According to r2SCAN with HSE06 band edges, Mo on V's site in InVO4 (space group Cmcm) (remark: further charges may be stable) has a number of unpaired electrons (q = +1) of 0.00 and a number of unpaired electrons (q = 0) of 1.

According to HSE06, the (0 0 1) face of tetragonal UNBr (uranium nitride bromide) (space group P4/nmm) (terminated by Br over U, from the bulk band edges) has an IP of 5.56 eV.

At the r2SCAN level, a hexagonal PrPt4B(10-11) slab (space group P6/mmm) (terminated by half a layer of Pr over B) shows a scalar surface stress ½ Tr f (positive if tensile) of 1.0 N/m.

At the r2SCAN with HSE06 band edges level, Ga_Be in B3 beryllium sulfide (remark: further charges may be stable) shows a number of unpaired electrons (q = +1) of 0.00 and a number of unpaired electrons (q = 0) of 1.